Calculated properties

rev-vdW-DF2 + harmonic transition-state theory gives inward diffusion of F at the Si-terminated hexagonal MoSi2(10-11) surface (the most weakly bound atom of an adsorbed layer of 9.8 F atoms/nm² (7 per cell), with the others left on the surface, from its most stable site up to 2.15 Å deep to that 2.15 to 4.3 Å deep) (remark: not checked against measurements; a whole plane shifted sideways, so it may depend on the slab's size) a common logarithm of the first-order rate constant (s⁻¹) at 200 °C of 1.5, a common logarithm of the first-order rate constant (s⁻¹) at 300 °C of 3.5 and a common logarithm of the first-order rate constant (s⁻¹) at 400 °C of 4.9.
transition-state theory on r²SCAN+rVV10 predicts that the reaction Si-C + HBr → Si-Br + H-C of one molecule with one Si-C bond in amorphous Si42C10O64 cell representing H-free SiOC with 9 at.% C (one 1.97 Å bond chosen for a low-energy saddle point, first shell 2 O + 2 C around the attacked Si and 4 Si around the leaving C, whose remaining bonds make angles of 84°, 104° and 129° with that bond) (remark: not checked against measurements; the glass is a bond-switching model; may be several orders of magnitude too high; no tunnelling or back reaction) has a log10 of the rate constant in s⁻¹ from the pre-reaction complex at 25 °C of -10.1 and a log₁₀ of the pseudo-first-order rate constant per bond in s⁻¹, in equilibrium with gas at 1 bar and 25 °C of -13.5.
RPBE + harmonic transition-state theory on rescaled rev-vdW-DF2 geometries and vibrations predicts that outward diffusion of H at the Rh(100) surface (the most weakly bound atom of an adsorbed layer of 15.5 H atoms/nm² (9 per cell), with the others left on the surface, from its most stable site up to 2.15 Å deep to that on the surface, no tunneling) (remark: not checked against measurements) has a common logarithm of the first-order rate constant (s⁻¹) at 200 °C of 9.9, a common logarithm of the first-order rate constant (s⁻¹) at 300 °C of 10.4 and a common logarithm of the first-order rate constant (s⁻¹) at 400 °C of 10.7.
BEEF-vdW + harmonic transition-state theory on rescaled rev-vdW-DF2 geometries and vibrations gives inward diffusion of H at the Si-terminated Mo3Si(110) surface (the most weakly bound atom of an adsorbed layer of 10.3 H atoms/nm² (7 per cell), with the others left on the surface, from its most stable site up to 2.15 Å deep to that 2.15 to 4.3 Å deep, no tunneling) (remark: not checked against measurements) a common logarithm of the first-order rate constant (s⁻¹) at 200 °C of 4.9, a common logarithm of the first-order rate constant (s⁻¹) at 300 °C of 6.4 and a common logarithm of the first-order rate constant (s⁻¹) at 400 °C of 7.4.
transition-state theory on r²SCAN+rVV10 gives the reaction Ti-O + H2 → Ti-H + H-O of one molecule with one Ti-O bond in SrTiO3 with an amorphous structure (at one 1.8 Å bond picked as typical, with the attacked Ti bonded to 4 O, and the leaving O to 1 Ti and 4 Sr at angles of 83°, 86°, 106° and 120° to the bond) (remark: not checked against measurements; a learned potential made the glass; other bonds change too; may be several orders of magnitude too high; the search is unsure in glasses with a metal; reducing the cations instead may be far more favourable; the attacked bond doesn't fully break; no tunnelling or back reaction) a log10 of the rate constant in s⁻¹ from the pre-reaction complex at 25 °C of -19.5 and a log₁₀ of the pseudo-first-order rate constant per bond in s⁻¹, in equilibrium with gas at 1 bar and 25 °C of -23.7.
transition-state theory on r²SCAN-D4//PBE0-D3(BJ) with Lindemann falloff gives the gas-phase reaction CH2CCHCHCHCCH → CHCCHCCHCCH + H2 (remark: the same calculation in ωB97M-V missed its lab check on main-group rates) a lg(k/s⁻¹) at 300 °C in 100 Pa of N2 of -18.1.
transition-state theory on r²SCAN+rVV10 predicts that the reaction Sn-O + H2 → Sn-H + H-O of one molecule with one Sn-O bond in SnO2 with an amorphous structure (single site chosen for a low-energy TS and product: bond length 1.93 Å, Sn under attack bound to 5 O, departing O bound to 2 Sn with a bond angle of 128°) (remark: not checked against measurements; a learned potential made the glass; may be several orders of magnitude too high; the search is unsure in glasses with a metal; reducing the cations instead may be far more favourable; the attacked bond doesn't fully break; no tunnelling or back reaction) has a log10 of the rate constant in s⁻¹ from the pre-reaction complex at 25 °C of 10.5 and a log₁₀ of the pseudo-first-order rate constant per bond in s⁻¹, in equilibrium with gas at 1 bar and 25 °C of -3.4.
r²SCAN+rVV10 + harmonic transition-state theory on rescaled rev-vdW-DF2 geometries and vibrations predicts that inward B diffusion at the δ-Ni2Si(100) surface with Ni termination (lattice setting b < a < c, 1.9 × 10¹⁴ B atoms/cm², initial state the most stable site at depth ≤ 2.15 Å, final state the most stable site at depth 2.15–4.3 Å) (remark: not checked against measurements; a whole plane shifted sideways, so it may depend on the slab's size) has a common logarithm of the first-order rate constant (s⁻¹) at 200 °C of -12.8, a common logarithm of the first-order rate constant (s⁻¹) at 300 °C of -8.3 and a common logarithm of the first-order rate constant (s⁻¹) at 400 °C of -5.2.
transition-state theory on r²SCAN+rVV10 predicts that the reaction Si-C + HCl → Si-Cl + H-C of one molecule with one Si-C bond in amorphous SiOCN with 11 at.% H (Si40O40N18C10H14 model) (one site picked for a low-lying TS, d(Si–C) = 1.98 Å, attacked Si bound to 3 O + 1 C, leaving C to 2 H + 2 Si, ∠Si–C–X = 101°, 102°, 140°) (remark: not checked against measurements; the glass is a bond-switching model; may be several orders of magnitude too high; a higher saddle may lie on the way; no tunnelling or back reaction) has a log10 of the rate constant in s⁻¹ from the pre-reaction complex at 25 °C of 2.1.
rev-vdW-DF2 + harmonic transition-state theory gives N diffusion into the Si/Ti-terminated TiSi(210) surface (axes b < c < a, the most weakly bound atom of an adsorbed layer of 5.1 N atoms/nm² (5 per cell), with the others left on the surface, from its most stable site on the surface to that up to 2.15 Å deep) (remark: not checked against measurements) a common logarithm of the first-order rate constant (s⁻¹) at 200 °C of 0.7, a common logarithm of the first-order rate constant (s⁻¹) at 300 °C of 2.8 and a common logarithm of the first-order rate constant (s⁻¹) at 400 °C of 4.3.
transition-state theory on r²SCAN+rVV10 gives the reaction Ge-Ge + CH3OH → Ge-OCH3 + H-Ge of one molecule with one Ge-Ge bond in GeSe with an amorphous structure (bond length 2.6 Å at one typical site, Ge under attack bonded to 3 Se and 1 Ge, leaving Ge to 2 Se and 1 Ge, inclined 94° and 103° to the bond) (remark: not checked against measurements; a learned potential made the glass; may be several orders of magnitude too high; the attacked bond doesn't fully break; no tunnelling or back reaction) a log10 of the rate constant in s⁻¹ from the pre-reaction complex at 25 °C of -18.8 and a log₁₀ of the pseudo-first-order rate constant per bond in s⁻¹, in equilibrium with gas at 1 bar and 25 °C of -30.8.
rev-vdW-DF2 + harmonic transition-state theory predicts that outward diffusion of C at the Si-terminated ZrSi2(021) surface (axes c < a < b, 1.6 C atoms/nm², from its most stable site 2.58 to 5.16 Å deep to that up to 2.58 Å deep) (remark: not checked against measurements) has a common logarithm of the first-order rate constant (s⁻¹) at 200 °C of 4.4, a common logarithm of the first-order rate constant (s⁻¹) at 300 °C of 5.9 and a common logarithm of the first-order rate constant (s⁻¹) at 400 °C of 7.0.
r²SCAN+rVV10 + harmonic transition-state theory on rescaled rev-vdW-DF2 geometries and vibrations predicts that inward diffusion of N at the Al-terminated Al3Ti(110) surface (the most weakly bound atom of an adsorbed layer of 5.7 N atoms/nm² (4 per cell), with the others left on the surface, from its most stable site on the surface to that up to 2.15 Å deep) (remark: not checked against measurements) has a common logarithm of the first-order rate constant (s⁻¹) at 200 °C of 7.7, a common logarithm of the first-order rate constant (s⁻¹) at 300 °C of 8.6 and a common logarithm of the first-order rate constant (s⁻¹) at 400 °C of 9.2.
r²SCAN+rVV10 + harmonic transition-state theory on rescaled rev-vdW-DF2 geometries and vibrations predicts that inward diffusion of N at the stepped Ir(211) surface (the most weakly bound atom of an adsorbed layer of 5.5 N atoms/nm² (4 per cell), with the others left on the surface, from its most stable site on the surface to that up to 2.15 Å deep) (remark: not checked against measurements; metastable, as a structure with two adatoms bonded lies lower) has a common logarithm of the first-order rate constant (s⁻¹) at 200 °C of -10.1, a common logarithm of the first-order rate constant (s⁻¹) at 300 °C of -6.1 and a common logarithm of the first-order rate constant (s⁻¹) at 400 °C of -3.3.
RPBE + harmonic transition-state theory on rescaled rev-vdW-DF2 geometries and vibrations gives inward diffusion of S at the Si-terminated CoSi2(111) surface (2.0 S atoms/nm², from its most stable site on the surface to that up to 2.58 Å deep) (remark: not checked against measurements; the thin clean slab is slightly more stable with its upper planes slid; a lower route may have been missed; the saddle leads to a state with a displaced host atom) a common logarithm of the first-order rate constant (s⁻¹) at 200 °C of -35.7, a common logarithm of the first-order rate constant (s⁻¹) at 300 °C of -27.3 and a common logarithm of the first-order rate constant (s⁻¹) at 400 °C of -21.5.
RPBE + harmonic transition-state theory on rescaled rev-vdW-DF2 geometries and vibrations gives C diffusion into the Si/Ti-terminated Ti5Si3(0001) surface (2.1 C atoms/nm², from the lowest-energy site within 2.15 Å below the surface to the lowest-energy site at a depth of 2.15–4.3 Å) (remark: not checked against measurements) a common logarithm of the first-order rate constant (s⁻¹) at 200 °C of -23.7, a common logarithm of the first-order rate constant (s⁻¹) at 300 °C of -17.3 and a common logarithm of the first-order rate constant (s⁻¹) at 400 °C of -12.8.
BEEF-vdW + harmonic transition-state theory on rescaled rev-vdW-DF2 geometries and vibrations predicts that inward migration of atomic boron at the (10-10) surface of ruthenium (B coverage 1.4 × 10¹⁴ cm⁻², on-surface → subsurface (to 2.15 Å depth), lowest-energy site for each) (remark: not checked against measurements) has a common logarithm of the first-order rate constant (s⁻¹) at 200 °C of -1.7, a common logarithm of the first-order rate constant (s⁻¹) at 300 °C of 0.9 and a common logarithm of the first-order rate constant (s⁻¹) at 400 °C of 2.6.
RPBE + harmonic transition-state theory on rescaled rev-vdW-DF2 geometries and vibrations gives outward diffusion of O at the TiN(100) surface (oxygen at 1.4 atoms per nm², moving from its lowest energy minimum at depths of 2.15 to 4.3 Å to its lowest at depths up to 2.15 Å) (remark: not checked against measurements) a common logarithm of the first-order rate constant (s⁻¹) at 200 °C of -6.7, a common logarithm of the first-order rate constant (s⁻¹) at 300 °C of -3.2 and a common logarithm of the first-order rate constant (s⁻¹) at 400 °C of -0.8.
rev-vdW-DF2 + harmonic transition-state theory gives inward transport of H at the Si-terminated C49-TiSi2(021) surface (axes a < c < b, the most weakly bound atom of an adsorbed layer of 9.8 H atoms/nm² (8 per cell), with the others left on the surface, from its most stable site on the surface to that up to 2.37 Å deep, no tunneling) (remark: not checked against measurements; the real surface would probably be partly covered by its own adatoms) a common logarithm of the first-order rate constant (s⁻¹) at 200 °C of 1.6, a common logarithm of the first-order rate constant (s⁻¹) at 300 °C of 3.6 and a common logarithm of the first-order rate constant (s⁻¹) at 400 °C of 5.0.
transition-state theory on r²SCAN+rVV10 predicts that the reaction Ge-Se + HF → Ge-F + H-Se of one molecule with one Ge-Se bond in GeSe2 with an amorphous structure (at a typical Ge–Se–Ge linkage of 80°, breaking bond 2.38 Å, target Ge bonded to 4 Se, leaving Se to 2 Ge) (remark: not checked against measurements; a learned potential made the glass; may be several orders of magnitude too high; no tunnelling or back reaction) has a log10 of the rate constant in s⁻¹ from the pre-reaction complex at 25 °C of -7.9 and a log₁₀ of the pseudo-first-order rate constant per bond in s⁻¹, in equilibrium with gas at 1 bar and 25 °C of -8.5.
transition-state theory on r²SCAN+rVV10 predicts that the reaction La-O + NH3 → La-NH2 + H-O of one molecule with one La-O bond in La2Hf2O7 with an amorphous structure (one reaction site selected for a low transition state, bond length 2.43 Å, 5 O on the attacked La, 1 Hf and 2 La on the leaving O, angles to that bond at O of 118° and 129°) (remark: not checked against measurements; a learned potential made the glass; other bonds change too; the search is unsure in glasses with a metal; the attacked bond doesn't fully break; no tunnelling or back reaction) has a log10 of the rate constant in s⁻¹ from the pre-reaction complex at 400 °C of 12.0, a log₁₀ of the pseudo-first-order rate constant per bond in s⁻¹, in equilibrium with gas at 1 bar and 400 °C of 3.7, a log10 of the rate constant in s⁻¹ from the pre-reaction complex at 900 °C of 12.5 and a log₁₀ of the pseudo-first-order rate constant per bond in s⁻¹, in equilibrium with gas at 1 bar and 900 °C of 4.3.
r²SCAN+rVV10 + harmonic transition-state theory on rescaled rev-vdW-DF2 geometries and vibrations gives outward diffusion of O at the Al-terminated NiAl(100) surface (1.5 O atoms/nm², from its most stable site up to 2.15 Å deep to that on the surface) (remark: not checked against measurements; run without spin, though it may be magnetic) a common logarithm of the first-order rate constant (s⁻¹) at 200 °C of 7.1, a common logarithm of the first-order rate constant (s⁻¹) at 300 °C of 8.1 and a common logarithm of the first-order rate constant (s⁻¹) at 400 °C of 8.9.
transition-state theory on r²SCAN+rVV10 gives the reaction Si-O + H2S → Si-SH + H-O of one molecule with one Si-O bond in a-SiO2 (1 OH per 6 Si, Si36O75H6 supercell) (at a typical Si–O–Si linkage of 156°, breaking bond 1.61 Å, target Si bonded to 4 O, leaving O to 2 Si) (remark: not checked against measurements; the glass is a bond-switching model; may be several orders of magnitude too high; no tunnelling or back reaction) a log10 of the rate constant in s⁻¹ from the pre-reaction complex at 25 °C of -27.8 and a log₁₀ of the pseudo-first-order rate constant per bond in s⁻¹, in equilibrium with gas at 1 bar and 25 °C of -33.5.
BEEF-vdW + harmonic transition-state theory on rescaled rev-vdW-DF2 geometries and vibrations gives N in-diffusion at Al-terminated Al3Ta(110) (N coverage 4.3 nm⁻² (3 per cell), least strongly bound atom, lowest-energy adsorption site → lowest-energy subsurface site (depth ≤ 2.15 Å), others stay on the surface) (remark: not checked against measurements) a common logarithm of the first-order rate constant (s⁻¹) at 200 °C of 1.0, a common logarithm of the first-order rate constant (s⁻¹) at 300 °C of 3.1 and a common logarithm of the first-order rate constant (s⁻¹) at 400 °C of 4.6.